Al2 Ge1 S1 (I$\bar{4}$2d, No. 122), ε$_{biax}$ = -1% in the (110) plane
functional: DFT (LDA)
lowest optical phonon frequency at Γ (imaginary shown as negative): 89.87 cm-1

CaAlSnH (P3m1)
functional: PET-OMat-S+D3(BJ) (machine-learned potential)
elastic stiffness coefficient c$_{44}$: 32.06 GPa
isotropic Poisson ratio (VRH): 0.244
polycrystalline P-wave velocity: 4.628 km/s
aggregate shear-wave velocity V$_S$: 2.691 km/s
Debye characteristic temperature from elastic data: 328.7 K

SrIrNiP2 (I-4m2)
functional: DFT (r2SCAN)
density of states within about 0.2 eV of the Fermi energy: 0.715 states/eV per atom
direction-averaged ω$_p$: 4.522 eV
free-carrier plasma energy in the ab plane: 4.966 eV
intraband plasma energy for polarisation parallel to the c axis: 3.468 eV
direction-averaged ρλ: 12.52 10⁻¹⁶ Ω m²
in-plane ρλ product: 10.18 10⁻¹⁶ Ω m²

Al1 Mn1 Pb1 (Pnma, No. 62)
functional: DFT-PBEsol
lowest optical phonon frequency at Γ (imaginary shown as negative): 31.06 cm-1

HgGa2Se2 (R-3m)
functional: mBEEF
cell volume per atom: 30.2 Å3/atom

Pb4SnS3Se2 (Imm2), -3% biaxial strain in the (100) plane
functional: hybrid DFT (HSE06)
cell volume per atom: 26.3 Å3/atom

Mo1 N3 V2 (R32, No. 155), at the lattice parameters of Ta$_2$MoN$_3$
functional: hybrid DFT (HSE06)
lowest optical phonon frequency at Γ (imaginary shown as negative): 154.1 cm-1

Al2 Ga1 N4 Sc1 (Pm, No. 6)
functional: mBEEF
direction-averaged hole mass m$_h$ (harmonic mean): 2.705 m₀

Lu2 N1 Sn1 (R$\bar{3}$m, No. 166)
functional: DFT-PBEsol
density of states within about 0.2 eV of the Fermi energy: 0.252 states/eV per atom
avg. Fermi velocity v$_F$: 6.708 10⁵ m/s
G$_{VRH}$: 69.95 GPa
Hill-averaged Young's modulus: 173.3 GPa
elastic stiffness coefficient c$_{11}$: 211.5 GPa
elastic stiffness coefficient c$_{12}$: 51.85 GPa

Ag1 Au1 Ti4 Zr6 (I4/mmm, No. 139)
functional: DFT (r2SCAN)
ΔH$_f$: -0.09 eV per atom

O4 V1 W1 (Imm2, No. 44)
functional: hybrid DFT (HSE06)
remark: doubtful
calculated band gap: 0.98 eV

Co1 Ge2 (Fm$\bar{3}$m, No. 225)
functional: SCAN+rVV10
cell volume per atom: 14.3 Å3/atom